Simulation summary

Formula  Symmetry  System  Method  Result
SrFeBi2O6  R3  -  B1WC  largest spin moment on one atom 4.079 μB
HfAg2Ba2Se4S  Cm  -  HSE06  theoretical band gap 0.85 eV
NiAgF4  P21/c  magnetic ordering: 90° spiral  PBEsol  magnetic moment 0.00 μB/atom
Gd2AgZn  P4/mmm  +2% biaxial strain in the (001) plane  MS-B86bl  theoretical band gap 0.00 eV